First-principles data

| Crystal | Space group | Case | Functional | Remark | Result |
|---|---|---|---|---|---|
| NbSn₂S₆ | C2/m | - | r2SCAN+D3(BJ)-ATM | - | calculated bandgap energy 0.00 eV |
| Ag₅Cu₄ | P31m | - | N12 | - | calculated bandgap energy 0.00 eV |
| FeRhNi₂ | I4/mmm | - | LDA | doubtful: it includes the strain energy of another functional's geometry | E_form 0.02 eV/atom |
| Y₈Pt₃PSe₄ | R3̄m | Pb at the Pt position, 1 out of 6 | AM05 | - | near-Fermi-level density of states (DOS, window half-width ≈ 0.4 eV) 0.594 states/eV per atom |
| GdH₂O₂Cl | P2₁/m | Zr at the Gd position, 1 out of 4 | DD-PBE0 | - | total spin magnetic moment of the cell 22 Bohr magnetons; maximum atom-resolved spin moment 6.862 Bohr magnetons |
| Hf₅TaAg₂ | P4̄m2 | - | r²SCAN | - | near-Fermi-level density of states (DOS, window half-width ≈ 0.4 eV) 0.862 states/eV per atom; Ta₃Ag–Hf₃Ag mixing energy (Pm3̄n endmembers as reference) -4.288 meV/atom |
| IrPt₃ (111) | Pm3̄m | film 13.5 angstroms in thickness | r²SCAN | doubtful | near-Fermi-level density of states (DOS, window half-width ≈ 0.2 eV) 1.621 states/eV per atom |
| Ti2AgAl3 | P3m1 | (11-20) surface, 8.7 Å film | r²SCAN | - | mean nearest-neighbor separation 2.718 angstrom; height difference between the highest and lowest nuclei in the film 7.177 angstrom; shortest interatomic distance 2.647 angstrom |
| InGaZnO₄ | R3m | - | r²SCAN | - | cell length a 3.320 angstrom; cell length c 25.81 angstrom |
| Pd₄CuSn | C2/m | - | LDA | - | near-Fermi-level density of states (DOS, window half-width ≈ 0.2 eV) 0.422 states/eV per atom |
| MgCdGa₇ | Imm2 | - | WC | - | calculated bandgap energy 0.00 eV |
| hexagonal-diamond Ge | P63/mmc | Ni substituting for Ge, 1 in 48 | r²SCAN | - | cell length a 3.969 angstrom; cell length c 6.625 angstrom; average nearest-neighbor distance at the 4-coordinate dopant site 2.281 angstrom; relative change in volume per atom -0.836 % |
| Mg5MnPt6 | Immm | neutral Pt vacancy (next to 6 Mg, 2 Mn and 4 Pt), 24-atom cell | r2SCAN+rVV10 | - | near-Fermi-level density of states (DOS, window half-width ≈ 0.4 eV) 0.263 states/eV per atom; near-EF spin polarization -6.27 %; total spin magnetic moment of the cell 9.103 Bohr magnetons; maximum atom-resolved spin moment 4.236 Bohr magnetons |
| Ba2Y2Bi2S | I4/mmm | (100) surface, 12.9 Å film | HSE06 | - | E_vac − EF 2.60 eV |
| CaLa2SnN | P2/m | C substituting for N, 1 in 6 | PBEsol | - | near-Fermi-level density of states (DOS, window half-width ≈ 0.4 eV) 0.436 states/eV per atom |
| NiAg₂Cu₂Al₅ | Cm | - | HSE06 | - | volume per atom 15.1 A^3/atom |